First-principles data

Calculations on Mo₅Se₈ (space group R3m, rhombohedral) with r2SCAN+rVV10 (remark: the magnetic order is undecided) yield a largest local moment of 0.62 μ_B, a magnetization of 0.03 T, an absolute value of the spin polarization at EF of 12 % and an energetic preference for ferromagnetism over the lowest-lying alternative ordering of 3.4 meV per magnetic atom.
With r2SCAN, we obtain for a (202̄1)-oriented surface of Co₃GaGe₂Sc₃ (space group P6̄2m, hexagonal) a surface energy γ of 1.73 J/m^2.
With r2SCAN+U+V (U and V by linear response), we obtain for F₃Fe (space group P6₃22, hexagonal) (element: Fe) a r2SCAN+U+V max. site moment of 4.10 μ_B.
With r2SCAN+rVV10, we obtain for PtSn₂ (space group Pa3̄, cubic) (non-spin-polarized) a D_calc of 10.35 g cm⁻³, a cohesive energy (E_coh) of 4.71 eV/atom and a density of states at the Fermi level of 0.438 per eV per atom.
Calculations on Zn2Sc2S5 (space group P-3m1) with r2SCAN+rVV10 yield a mean atomic volume of 20.9 Å³/atom.
Calculations on CuO (space group P3121) with r2SCAN+U yield a bulk modulus K of 156 GPa.
Calculations on AgCaTi₅ (space group P2₁/m, monoclinic) with r2SCAN yield a D_calc of 4.56 g cm⁻³, an energy above the convex hull of competing phases of 91 meV per atom, a cohesive energy (E_coh) of 4.05 eV/atom and a density of states at the Fermi level of 0.73 per eV per atom.
Calculations on CO₄Ta (space group Immm, orthorhombic) with r2SCAN+rVV10 yield a theoretical bandgap energy of 3.32 eV.
Calculations on LuScVFe3 (space group P213) with r2SCAN yield a D_calc of 7.54 g cm⁻³, an energy above the convex hull of competing phases of 14 meV per atom, a cohesive energy (E_coh) of 4.61 eV/atom and a density of states at the Fermi level of 0.38 per eV per atom.
Calculations on MgSe₃Zn₂ (space group Cc, monoclinic) with r2SCAN yield a rigidity modulus of 25 GPa and a Young modulus of 65 GPa.
Calculations on AlBiGe (space group Pm, monoclinic) with r2SCAN+rVV10 yield a ΔHf of 0.06 eV/atom.
Calculations on Ag₂O₅Si (space group P4/mmm, tetragonal) with r2SCAN yield a D_calc of 4.59 g cm⁻³, an energy above the convex hull of competing phases of 345 meV per atom, a cohesive energy (E_coh) of 3.95 eV/atom and a density of states at the Fermi level of 0.43 per eV per atom.
With r2SCAN, we obtain for Mg₃NSb (space group P6₃/mmc, hexagonal) a ΔHf of -0.75 eV/atom.
Calculations on RuIrSe4 (space group Pnma) with r2SCAN+rVV10 yield a D_calc of 8.83 g cm⁻³, an energy above the convex hull of competing phases of 49 meV per atom, a cohesive energy (E_coh) of 4.62 eV/atom and a density of states at the Fermi level of 0.27 per eV per atom.
Calculations on IrMgO₆Sr₂ (space group I4/m, tetragonal) with r2SCAN yield a magnetic moment of 0.00 μB/atom.
With r2SCAN, we obtain for BeClCuS (space group R3m, rhombohedral) a bulk modulus K of 77 GPa.